Q: What does transition-state theory on r2SCAN+rVV10 give for the reaction [C2H3O2]* + AlMe2(OiPr) → Me* + [C2H3O2]AlMe(OiPr)* (AlMe2(OiPr) = isopropoxodimethylaluminium) at a full inhibitor layer of acetic acid (bound by AcOH + OH* → C2H3O2* + H2O; 5.4 per nm²) on amorphous Al2O3 with 7.2×10¹⁴ OH/cm² (1.11 nm² cell, gas at 10 Pa) (remark: not checked against measurements; one patch of a glass that a learned potential made; the reference layer relaxed to a lower form; the slab has a lower form; with estimated vibrations)?
A: The log10 of the pre-exponential factor for the reaction from the adsorbed state in s⁻¹ at 250 °C is 13.1 and the decadic logarithm of the rate coefficient in s⁻¹ for reaction out of the adsorbed state at 250 °C is -8.6.

Q: What does transition-state theory on r2SCAN+rVV10 give for the reaction HfCl4 → HfCl3* + Cl* at a full inhibitor layer of aniline (bound by aniline → C6H6N* + H*; 4.5 per nm²), less one molecule per cell, on bare C54-TiSi2(001) slab (1.57 nm² cell, gas at 10 Pa) (remark: not checked against measurements; from a constrained structure, not a true saddle; the inhibitors move aside, over an unknown barrier; the slab has a lower form; the top may be a constrained point on the way into the layer; with estimated vibrations)?
A: The log10 of the pre-exponential factor for the reaction from the adsorbed state in s⁻¹ at 250 °C is 13.2 and the decadic logarithm of the rate coefficient in s⁻¹ for reaction out of the adsorbed state at 250 °C is 4.4.

Task: estimate the transition-state theory on r2SCAN+rVV10 result for the reaction O-H* + MoO2Cl2 → O-MoOCl2(OH)* on OH-passivated 4H-SiC(0001) (one Si–OH bond per topmost Si) (0.98 nm² cell, gas at 10 Pa) (remark: this method missed its lab check on sticking probabilities; a higher saddle may lie on the way; a lower path may exist; an unconfirmed saddle; on the hexagonally stacked one of this polytype's two terraces; with estimated vibrations).
Answer: log10 of the pre-exponential factor for the reaction from the adsorbed state in s⁻¹ at 250 °C 10.3 and decadic logarithm of the rate coefficient in s⁻¹ for reaction out of the adsorbed state at 250 °C -3.4

Task: estimate the transition-state theory on r2SCAN+rVV10 result for the reaction EtSH → SH* + C2H5* (EtSH = ethanethiol) on pristine TiN(100) (1.16 nm² cell, gas at 10 Pa) (remark: this method missed its lab check on sticking probabilities; a lower path may exist; with estimated vibrations).
Answer: log10 of the pre-exponential factor for the reaction from the adsorbed state in s⁻¹ at 250 °C 13.0 and decadic logarithm of the rate coefficient in s⁻¹ for reaction out of the adsorbed state at 250 °C 4.7

Q: What does transition-state theory on r2SCAN+rVV10 give for the reaction Mo(MeCp)(CO)2(NO) → Mo(MeCp)(CO)(NO)* + CO* (Mo(MeCp)(CO)2(NO) = dicarbonyl(methylcyclopentadienyl)(nitrosyl)molybdenum) at a full inhibitor layer of acetic acid (bound by AcOH → C2H3O2* + ½ H2; 7.4 per nm²), less one molecule per cell, on W(110) (clean surface) (1.48 nm² cell, gas at 10 Pa) (remark: not checked against measurements; from a constrained structure, not a true saddle; other bonds change too; the inhibitors move aside, over an unknown barrier; the top may be a constrained point on the way into the layer; with estimated vibrations)?
A: The log10 of the pre-exponential factor for the reaction from the adsorbed state in s⁻¹ at 250 °C is 8.9 and the decadic logarithm of the rate coefficient in s⁻¹ for reaction out of the adsorbed state at 250 °C is -13.7.

Q: What does transition-state theory on r2SCAN+rVV10 give for the reaction HfCl4 → HfCl4* (between the inhibitors) at a full inhibitor layer of trimethoxy(propyl)silane (bound by Si(nPr)(OMe)3 + H* → SiC5H13O2* + CH4O; 2.0 per nm²) on amorphous TiO2 with 4.1×10¹⁴ OH/cm² (1.46 nm² cell, gas at 10 Pa) (remark: not checked against measurements; from a constrained structure, not a true saddle; one patch of a glass that a learned potential made; the top may be a constrained point on the way into the layer; with estimated vibrations)?
A: The log10 of the pre-exponential factor for the reaction from the adsorbed state in s⁻¹ at 250 °C is 13.5 and the decadic logarithm of the rate coefficient in s⁻¹ for reaction out of the adsorbed state at 250 °C is 3.8.

Task: estimate the transition-state theory on r2SCAN+rVV10 result for the reaction N-H* + HfI4 → N-HfI3* + HI at a full inhibitor layer of acetylacetone (enol) (bound by Hacac + NH2* → C5H7O2* + NH3; 3.4 per nm²) on NH2/NH-terminated amorphous Si3N4 (4.3 NH2/nm², 4.3 NH/nm²) (1.16 nm² cell, gas at 10 Pa) (remark: not checked against measurements; from a constrained structure, not a true saddle; its edge-sharing tetrahedra may be unusually reactive; one patch of a glass that a learned potential made; other bonds change too; the slab has a lower form; with estimated vibrations).
Answer: log10 of the pre-exponential factor for the reaction from the adsorbed state in s⁻¹ at 250 °C 13.1 and decadic logarithm of the rate coefficient in s⁻¹ for reaction out of the adsorbed state at 250 °C -43.0

Q: What does transition-state theory on r2SCAN+rVV10 give for the reaction SiMe3(NHSiMe3) → hmds* + H* (by N-H scission, opening one of the surface's Si-O bonds; SiMe3(NHSiMe3) = hexamethyldisilazane) on methylated amorphous SiO2 (a model of SiOCH), with 2.8 Si-CH3 and 1.4 OH per nm² (1.45 nm² cell, gas at 10 Pa) (remark: this method missed its lab check on sticking probabilities; a higher saddle may lie on the way; one patch of a glass that a learned potential made; the saddle may be that of another motion; the slab may have a lower form; with estimated vibrations)?
A: The log10 of the pre-exponential factor for the reaction from the adsorbed state in s⁻¹ at 250 °C is 11.6 and the decadic logarithm of the rate coefficient in s⁻¹ for reaction out of the adsorbed state at 250 °C is -8.2.

Q: What does transition-state theory on r2SCAN+rVV10 give for the reaction EtI → I* + C2H5* (EtI = iodoethane) on bare Ru(0001) (1.01 nm² cell, gas at 10 Pa) (remark: this method missed its lab check on sticking probabilities; with estimated vibrations)?
A: The log10 of the pre-exponential factor for the reaction from the adsorbed state in s⁻¹ at 250 °C is 13.5 and the decadic logarithm of the rate coefficient in s⁻¹ for reaction out of the adsorbed state at 250 °C is 12.3.

Task: estimate the transition-state theory on r2SCAN+rVV10 result for the reaction C3H9Si* + H2 → C3H10Si + H* at a full inhibitor layer of (dimethylamino)trimethylsilane (bound by SiMe3(NMe2) + H* → SiC3H9* + C2H7N; 2.5 per nm²) on amorphous HfO2 with 6.7×10¹⁴ OH/cm² (1.19 nm² cell, gas at 10 Pa) (remark: this method missed its lab check on layers' densities and losses; one patch of a glass that a learned potential made; with estimated vibrations).
Answer: log10 of the pre-exponential factor for the reaction from the adsorbed state in s⁻¹ at 250 °C 10.3 and decadic logarithm of the rate coefficient in s⁻¹ for reaction out of the adsorbed state at 250 °C -13.0

Task: estimate the transition-state theory on r2SCAN+rVV10 result for the reaction NH2* + Hacac → acac* + NH3 (Hacac = acetylacetone (enol)) on AlN(0001) with 3/4 ML NH2 and 1/4 ML NH3 on the top-layer Al atoms (1.00 nm² cell, gas at 10 Pa) (remark: this method missed its lab check on sticking probabilities; an upper limit; from a constrained structure, not a true saddle; the polar slab has an unscreened field; with estimated vibrations).
Answer: log10 of the pre-exponential factor for the reaction from the adsorbed state in s⁻¹ at 250 °C 12.9 and decadic logarithm of the rate coefficient in s⁻¹ for reaction out of the adsorbed state at 250 °C -24.3

Q: What does transition-state theory on r2SCAN+rVV10 give for the reaction Mo(CO)6 → Mo(CO)5* + CO* at a full inhibitor layer of butylphosphonic acid (bound by BuPO3H2 → PC4H10O3* + ½ H2; 5.9 per nm²) on Mo(110) (clean surface) (1.54 nm² cell, gas at 10 Pa) (remark: not checked against measurements; a surface atom is drawn up, over an unknown barrier; from a constrained structure, not a true saddle; the inhibitors move aside, over an unknown barrier; with estimated vibrations)?
A: The log10 of the pre-exponential factor for the reaction from the adsorbed state in s⁻¹ at 250 °C is 9.0 and the decadic logarithm of the rate coefficient in s⁻¹ for reaction out of the adsorbed state at 250 °C is -63.2.

Task: estimate the transition-state theory on r2SCAN+rVV10 result for the reaction Ge-H* + SiH2Cl2 → Ge-SiH2Cl* + HCl on Ge(100)-(2×1) with H-Ge-Ge-H surface dimers (one H per dimer atom) (1.28 nm² cell, gas at 10 Pa) (remark: this method missed its lab check on sticking probabilities; with estimated vibrations).
Answer: log10 of the pre-exponential factor for the reaction from the adsorbed state in s⁻¹ at 250 °C 12.3 and decadic logarithm of the rate coefficient in s⁻¹ for reaction out of the adsorbed state at 250 °C -3.4

Q: What does transition-state theory on r2SCAN+rVV10 give for the reaction O-H* + Hf(NMe2)4 → O-Hf(NMe2)3* + HNMe2 (Hf(NMe2)4 = tetrakis(dimethylamido)hafnium) at a full inhibitor layer of (dimethylamino)trimethylsilane (bound by SiMe3(NMe2) + H* → SiC3H9* + C2H7N; 2.7 per nm²) on a-WO3 with 4.1 OH/nm² (W native oxide model) (1.46 nm² cell, gas at 10 Pa) (remark: not checked against measurements; a surface atom is drawn up, over an unknown barrier; from a constrained structure, not a true saddle; one patch of a glass that a learned potential made; the true top may be higher; with estimated vibrations)?
A: The log10 of the pre-exponential factor for the reaction from the adsorbed state in s⁻¹ at 250 °C is 9.9 and the decadic logarithm of the rate coefficient in s⁻¹ for reaction out of the adsorbed state at 250 °C is -22.2.

Task: estimate the transition-state theory on r2SCAN+rVV10 result for the reaction BuSH → SH* + C4H9* (BuSH = butanethiol) on H-terminated Co(0001) with one H atom in every fcc hollow (0.84 nm² cell, gas at 10 Pa) (remark: this method missed its lab check on sticking probabilities; with estimated vibrations).
Answer: log10 of the pre-exponential factor for the reaction from the adsorbed state in s⁻¹ at 250 °C 11.6 and decadic logarithm of the rate coefficient in s⁻¹ for reaction out of the adsorbed state at 250 °C -6.7

Task: estimate the transition-state theory on r2SCAN+rVV10 result for the reaction [C5H13O2Si]* + HfCl4 → Cl* + [C5H13O2Si]HfCl3* at a full inhibitor layer of trimethoxy(propyl)silane (bound by Si(nPr)(OMe)3 + H* → SiC5H13O2* + CH4O; 2.3 per nm²) on hydroxylated monoclinic ZrO2(-111) facet bearing 4.5 bridging OH groups per square nanometer (1.33 nm² cell, gas at 10 Pa) (remark: not checked against measurements; from a constrained structure, not a true saddle; the constraint may raise the top; with estimated vibrations).
Answer: log10 of the pre-exponential factor for the reaction from the adsorbed state in s⁻¹ at 250 °C 11.3 and decadic logarithm of the rate coefficient in s⁻¹ for reaction out of the adsorbed state at 250 °C 1.1

Task: estimate the transition-state theory on r2SCAN+rVV10 result for the reaction O-[C6H11]* + HfCl4 → O-HfCl3* + [C6H11]Cl at a full inhibitor layer of 3-hexyne (bound by hexyne + H* → C6H11*; 2.7 per nm²), less one molecule per cell, on a-MoO3 surface (4.1 OH nm⁻²) representing the native oxide of molybdenum (1.46 nm² cell, gas at 10 Pa) (remark: not checked against measurements; a structure isn't fully relaxed; from a constrained structure, not a true saddle; one patch of a glass that a learned potential made; with estimated vibrations).
Answer: log10 of the pre-exponential factor for the reaction from the adsorbed state in s⁻¹ at 250 °C 13.1 and decadic logarithm of the rate coefficient in s⁻¹ for reaction out of the adsorbed state at 250 °C -6.3

Q: What does transition-state theory on r2SCAN+rVV10 give for the reaction Si-H* + MoO2Cl2 → Si-MoO2Cl* + HCl at a full inhibitor layer of butylphosphonic acid (bound by BuPO3H2 + H* → PC4H10O3* + H2; 5.1 per nm²), less one molecule per cell, on Si(100)-(2×1) with H-Si-Si-H surface dimers (one H per dimer atom) (1.18 nm² cell, gas at 10 Pa) (remark: not checked against measurements; a higher saddle may lie on the way; from a constrained structure, not a true saddle; the true top may be higher; with estimated vibrations)?
A: The log10 of the pre-exponential factor for the reaction from the adsorbed state in s⁻¹ at 400 °C is 14.1 and the decadic logarithm of the rate coefficient in s⁻¹ for reaction out of the adsorbed state at 400 °C is -7.3.

Q: What does transition-state theory on r2SCAN+rVV10 give for the reaction RuO4 → RuO3* + O* at a full inhibitor layer of aniline (bound by aniline → C6H6N* + ½ H2; 5.4 per nm²) on Cu(111) (clean surface) (1.48 nm² cell, gas at 10 Pa) (remark: not checked against measurements; from a constrained structure, not a true saddle; the top may be a constrained point on the way into the layer; with estimated vibrations)?
A: The log10 of the pre-exponential factor for the reaction from the adsorbed state in s⁻¹ at 250 °C is 11.9 and the decadic logarithm of the rate coefficient in s⁻¹ for reaction out of the adsorbed state at 250 °C is -22.3.

Q: What does transition-state theory on r2SCAN+rVV10 give for the reaction Hf(NEtMe)4 → Hf(NEtMe)3* + NEtMe* (with further changes of bonds; Hf(NEtMe)4 = tetrakis(ethylmethylamido)hafnium) on Cu2O(100) with 5.6 bridging OH per nm² (a model of copper's native oxide) (1.43 nm² cell, gas at 10 Pa) (remark: this method missed its lab check on sticking probabilities; a higher saddle may lie on the way; an unconfirmed saddle; from a constrained structure, not a true saddle; with estimated vibrations)?
A: The log10 of the pre-exponential factor for the reaction from the adsorbed state in s⁻¹ at 250 °C is 12.3 and the decadic logarithm of the rate coefficient in s⁻¹ for reaction out of the adsorbed state at 250 °C is 7.9.

Q: What does transition-state theory on r2SCAN+rVV10 give for the reaction [C2H3O2]* + HfCl4 → Cl* + [C2H3O2]HfCl3* at a full inhibitor layer of acetic acid (bound by AcOH + OH* → C2H3O2* + H2O; 3.8 per nm²) on disordered RuO2 on Ru(0001) with an OH density of 3.8 nm⁻² (ruthenium native-oxide model) (1.57 nm² cell, gas at 10 Pa) (remark: not checked against measurements; from a constrained structure, not a true saddle; one patch of a glass that a learned potential made; with estimated vibrations)?
A: The log10 of the pre-exponential factor for the reaction from the adsorbed state in s⁻¹ at 250 °C is 13.1 and the decadic logarithm of the rate coefficient in s⁻¹ for reaction out of the adsorbed state at 250 °C is -4.8.